Simulation summary

* Cl at the Σ17 [001] (530) STGB in W (bcc), occupying W lattice sites, 3.42 solutes per nm²: PBEsol + Landauer transport (remark: the same calculation in r2SCAN missed its lab check on pure metals' clean boundaries; the solute changed the boundary's structure; may not be converged) specific resistance added to the clean boundary's 0.29 fΩ m², specific resistance 1.68 fΩ m², mean electron reflection probability 60.8 %, Landauer conductance per area 0.3611 ×10¹⁵ S/m²